First-principles data

[r²SCAN] Ni₆InAs in P4/mmm, #123: formation energy = -0.10 eV per atom
[r2SCAN+rVV10] Ba₅P₄ in Pnma, #62: formation energy = -1.29 eV per atom
[r²SCAN] Ca2TiIrO6 in P21/c: formation energy = -2.66 eV per atom
[r²SCAN] Sc₁₇B₃₆Te in R-3m, #166: formation energy = -0.79 eV per atom
[optB86b-vdW] SiSeS in P21/c: formation energy = -0.53 eV per atom
[GGA-PBEsol] Zr₅C₄ in R-3m, #166: formation energy = -0.84 eV per atom
[r2SCAN+rVV10] cadmium pyrophosphate in P-1, #2: formation energy = -2.17 eV per atom
[r2SCAN+U+rVV10] Cu₂RuO₅ in I4mm, #107: formation energy = -0.75 eV per atom